Compound; Symmetry; System; Theory; Third-order force as a percentage of the second-order force for classical thermal displacements; 4ph percentage of the scattering rate of heat-carrying modes; Percent of lattice heat conduction due to interband phonon tunneling
PbCu3V2O8Cl2; Ibam; at 300 K; DFT (r2SCAN); 16; 17; 32
MgInAlSe4; I-4; at 600 K; r²SCAN+rVV10; 27; 16; 3
Gd4 Ge1 O8; Pnma; absolute temperature 600 K; DFT (r2SCAN); 21; 29; 39
Cs2 Ge3 Hf1 O9; P63/m; absolute temperature 300 K; DFT (r2SCAN); 16; 22; 29
tetragonal yttrium oxyfluoride; P4/nmm; absolute temperature 300 K; DFT (r2SCAN); 14; 9; 9
MgCdTe2; Amm2; at 300 K; r²SCAN+rVV10; 23; 20; 2
As1 Cr1 Te1; Pca21; absolute temperature 300 K; DFT (r2SCAN); 15; 4; 0.00
Cl3 O6 Pr3 U1; P63/m; absolute temperature 300 K; DFT (r2SCAN); 14; 7; 20
K2ThSeS2; C2/m; at 600 K; r²SCAN+rVV10; 29; 21; 23
BiSeCl; Pnma; at 300 K; r²SCAN+rVV10; 18; 10; 14
strontium magnesium palladium oxide (Sr3MgPdO6); R-3c; absolute temperature 600 K; DFT (r2SCAN); 20; 10; 20
Sr2Hf3O8; C2/m; at 600 K; DFT (r2SCAN); 21; 7; 12